At the r2SCAN level, interstitial O at the Σ5 (310)[001] symmetric tilt grain boundary in bcc Mo (one O atom per 0.31 nm² of boundary, pulled along its normal at 0 K with the lateral lattice held, 52-site bicrystal 5.2 Å across at its narrowest with boundaries 13 Å apart, strain counted from the clean bicrystal's length) shows a distance between the Mo-O neighbours that the load stretches most (at 0% strain) of 2.25 Å and a largest interstitial hole radius at 0% strain, measured to the nearest atom centre of 2.0 Å.